| Crystal | Symmetry | Method | Result |
|---|---|---|---|
| MnV2Cl6 | C2/m | HSE06 hybrid DFT | sizes of the largest moments within atomic spheres (Mn) 4.49 μB; sizes of the largest moments within atomic spheres (V) 2.49 μB |
| Ag3HfBr2F6 | C2/m | HSE06 hybrid DFT | sizes of the largest moments within atomic spheres (Ag) 0.38 μB; sizes of the largest moments within atomic spheres (Br) 0.14 μB |
| AgV₂(PO₄)(P₂O₇) | #15 | HSE06 hybrid DFT | sizes of the largest moments within atomic spheres (V) 1.51 μB |
| Co₃Se₈ | #148 | HSE06 hybrid DFT | sizes of the largest moments within atomic spheres (Co) 0.75 μB; sizes of the largest moments within atomic spheres (Se) 0.11 μB |
| NaLa₂PtO₆ | #14 | HSE06 hybrid DFT | sizes of the largest moments within atomic spheres (Pt) 0.38 μB; sizes of the largest moments within atomic spheres (O) 0.11 μB |
| MnSbF4 | I41/amd | HSE06 hybrid DFT | sizes of the largest moments within atomic spheres (Mn) 4.09 μB; sizes of the largest moments within atomic spheres (Sb) 0.12 μB |
| CrVO4-type TiPO₄ | - | HSE06 hybrid DFT | sizes of the largest moments within atomic spheres (Ti) 0.70 μB |
| CsZnPdF6 | Imma | HSE06 hybrid DFT | sizes of the largest moments within atomic spheres (Pd) 0.60 μB |
| LiMnAlH₆ | #14 | HSE06 hybrid DFT | sizes of the largest moments within atomic spheres (Mn) 0.75 μB |
| Li₂Mn₃CrO₈ | #12 | HSE06 hybrid DFT | sizes of the largest moments within atomic spheres (Mn) 3.34 μB; sizes of the largest moments within atomic spheres (Cr) 2.43 μB |
| K₄VCl₆ | #128 | HSE06 hybrid DFT | sizes of the largest moments within atomic spheres (V) 2.49 μB |
| Cs₃CuHg₂F₉ | #12 | HSE06 hybrid DFT | sizes of the largest moments within atomic spheres (Cu) 0.82 μB |
| ZnFeGe₂O₆ | #14 | HSE06 hybrid DFT | sizes of the largest moments within atomic spheres (Fe) 3.46 μB |
| Cs₅PtO₂Se | #123 | HSE06 hybrid DFT | sizes of the largest moments within atomic spheres (Pt) 0.42 μB; sizes of the largest moments within atomic spheres (O) 0.20 μB |
| SrNb(PO4)2 | C2/m | HSE06 hybrid DFT | sizes of the largest moments within atomic spheres (Nb) 0.47 μB |
| CsEuMnO₃ | #63 | HSE06 hybrid DFT | sizes of the largest moments within atomic spheres (Eu) 5.94 μB; sizes of the largest moments within atomic spheres (Mn) 3.80 μB |
| Mn₂VO₄ | #8 | HSE06 hybrid DFT | sizes of the largest moments within atomic spheres (Mn) 4.16 μB; sizes of the largest moments within atomic spheres (V) 1.48 μB; sizes of the largest moments within atomic spheres (O) 0.20 μB |
| Cs₇Ni₄F₁₅ | #14 | HSE06 hybrid DFT | sizes of the largest moments within atomic spheres (Ni) 1.74 μB |
| V₂O₃F | #38 | HSE06 hybrid DFT | sizes of the largest moments within atomic spheres (V) 1.50 μB |
| K₂AgVCl₆ | #87 | HSE06 hybrid DFT | sizes of the largest moments within atomic spheres (V) 1.75 μB |
| V(CO₃)₂ | #2 | HSE06 hybrid DFT | sizes of the largest moments within atomic spheres (V) 0.81 μB |
| Cu2NiTe4 | Imma | HSE06 hybrid DFT | sizes of the largest moments within atomic spheres (Ni) 0.94 μB |
| AlV2F9 | P-3m1 | HSE06 hybrid DFT | sizes of the largest moments within atomic spheres (V) 1.54 μB |
| K₂TaCl₄F₂ | #12 | HSE06 hybrid DFT | sizes of the largest moments within atomic spheres (Ta) 0.34 μB |